Simulation summary

Compound & Space group & System & Theory & Remark & Result \\
\hline
copper(II) hexafluorozirconate(001) surface & C2/m & 12.4 Å film & SevenNet-0 (machine-learned potential) & - & surface energy 0.14 J m⁻² \\
Sr$_{2}$SnGe$_{2}$ & P4/mbm & neutral Ge on the Sn site, 30-atom cell, from the pure elements & r²SCAN & doubtful: the cell's symmetry or starting geometry may have kept it from a lower structure & E$_{f}$ 0.60 eV \\